Simulation summary

- AuIr5Zn6 [Immm, no. 71], neutral gold-on-iridium antisite defect (site 3 of 3), supercell size: 24 atoms, reference: pure elements: DFT-r2SCAN defect formation energy -0.1 eV
- Ga2InTe3, neutral tellurium-site vacancy (site 2 of 6) in a sheet, 36 atoms/cell: HSE03 computed width of the largest electronic gap close to EF 1.706 eV, computed HOMO-LUMO gap 1.706 eV